Within r²SCAN+rVV10, the reaction BH2* + H* → BH* + H2(g) (elimination from an adsorbed fragment; the group's H leaves with the other site's H) at two neighbouring rebonded atoms at a step's foot (Si-BH2 and Si-H) on otherwise hydrogen-terminated Si(001) 2x1 surface with rebonded SB-type steps (in-plane supercell area 4.73 nm²) (remark: not checked against measurements; the initial surface has a lower form; the surface rearranged as it relaxed) is found to have an E_rxn to the isolated products, best site sampled of 0.86 eV. The reaction O-H* + MoO2Cl2 → O-MoO2Cl* + HCl at a full inhibitor layer of methanethiol (bound by MeSH + OH* → CH3S* + H2O; 4.5 per nm²), less one molecule per cell, on a-Al2O3 with an OH site density of 7.2 sites/nm² (in-plane cell area 1.11 nm²) was studied in HSE06-D3(BJ)//r²SCAN+rVV10 (remark: not checked against measurements; an unconfirmed saddle; one patch of a glass that a learned potential made; the slab has a lower form), where its ΔETS (vs. separated reactants) equals -0.11 eV and its activation barrier relative to the adsorbed state equals 1.53 eV. The reaction MoOF4 → MoOF3* + F* on bare (0001) face of ruthenium (in-plane cell area 1.01 nm²) was studied in optB88-vdW//r²SCAN+rVV10 (remark: r2SCAN+rVV10 missed its lab check on barriers; a higher saddle may lie on the way; the adsorbed molecule has a nearly broken bond), where its activation barrier relative to the adsorbed state equals 0.16 eV. Within scalar-relativistic r²SCAN, the Re + Pb system (two neutral atoms in free space) (for the lowest-energy unrestricted determinant found) is found to have a twice the total spin projection (2S_z) at 1.1 Å of 1, a twice the total spin projection (2S_z) at 1.2 Å of 1, a twice the total spin projection (2S_z) at 1.3 Å of 1, a twice the total spin projection (2S_z) at 1.4 Å of 1, a twice the total spin projection (2S_z) at 1.5 Å of 1 and a twice the total spin projection (2S_z) at 1.8 Å of 3.